Simulation summary

At the r2SCAN molecular dynamics level, one impact of a neutral 25 eV Ar atom on α-quartz SiO₂(0001) with 9.7 geminal silanols per nm² after 6.3 OH per nm² were exchanged for F (θ = 0°, impact parameters 0.42 Å to the topmost F and 1.70 Å to H 0.1 Å below the top, T = 0 K, depth z positive into the slab from the highest host atom, z < 0 above it) (remark: the total energy wasn't well conserved; one trajectory, not a mean) shows a ΔPE at 1.2 fs of -0.01 eV, a ΔPE at 7.1 fs of 0.13 eV, a ΔPE at 13 fs of 1.82 eV, a ΔPE at 20.4 fs of 9.35 eV, a ΔPE at 34 fs of 6.47 eV and a ΔPE at 50.2 fs of 10.52 eV. At the r2SCAN molecular dynamics level, one impact of a neutral 50 eV Ar atom on Si(100)-(2×1):H with one H per dimer Si atom (incidence angle 0° from the normal, aiming point displaced 0.1 Å from the centre of the widest gap between the outermost atoms, closest approach of the incident line 1.91 Å to Si 1.2 Å down and 0.15 Å to Si 2.5 Å down from the top, substrate temperature 0 K, depths taken below the uppermost host atom, with negative values above it) (remark: one trajectory, not a mean) shows a ΔPE at 0.8 fs of -0.02 eV, a ΔPE at 5 fs of 0.03 eV, a ΔPE at 9.2 fs of 0.19 eV, a ΔPE at 13.4 fs of 0.77 eV, a ΔPE at 17.6 fs of 2.84 eV and a ΔPE at 22 fs of 8.24 eV. At the r2SCAN molecular dynamics level, the recoil ejection of Si(OH) from the surface of Si₀.₅Ge₀.₅(100), mixed dimers with OH on Si and H on Ge, on alternate sides of the dimer row (Si at z_top − 2.18 Å (z_top = highest atom), Si(OH) kicked as one unit along the outward normal, bonded to the surface via 2 Si-Si and 1 Si-Ge, A = 1.22 nm², T = 0 K, 8.413 eV recoil, single trajectory) shows a ΔPE at 8.79 fs of 0.97 eV, a ΔPE at 19.29 fs of 3.00 eV, a ΔPE at 29.79 fs of 4.58 eV, a ΔPE at 44.79 fs of 5.38 eV, a ΔPE at 61.29 fs of 5.59 eV and a ΔPE at 80.79 fs of 5.91 eV. At the r2SCAN molecular dynamics level, one impact of a neutral 25 eV Br atom on bare monoclinic HfO2(-111) (incident along the normal, aimed at a point 0.1 Å from the highest Hf atom, on a line that passes 1.69 Å from O at the top and 0.10 Å from Hf 0.9 Å below the top, slab at 0 K, depths below the host's highest atom, negative above it) (remark: the total energy wasn't well conserved; one trajectory, not a mean) shows a ΔPE at 1.2 fs of -0.08 eV, a ΔPE at 9.2 fs of -0.21 eV, a ΔPE at 17.3 fs of -0.51 eV, a ΔPE at 25.3 fs of -0.72 eV, a ΔPE at 33.5 fs of 3.20 eV and a ΔPE at 42.8 fs of 17.65 eV. At the r2SCAN molecular dynamics level, the recoil ejection of ZnCl from the surface of initially bare amorphous InGaZnO4, then modified (added HCl: 6.0 per nm²) (kick along the outward normal to the group ZnCl as a whole, which has 1 Zn-O and 2 Zn-Cl bonds to the surface and whose Zn lies 1.76 Å below the highest atom, 1.16 nm² cell at 0 K, one trajectory after a recoil of 4.814 eV) (remark: may be off, as the trajectory didn't conserve energy well; a learned potential made the glass) shows a ΔPE at 17.8 fs of 0.51 eV, a ΔPE at 35.8 fs of 1.08 eV, a ΔPE at 55.3 fs of 1.57 eV, a ΔPE at 79.3 fs of 2.01 eV, a ΔPE at 106.3 fs of 2.31 eV and a ΔPE at 139.3 fs of 2.42 eV.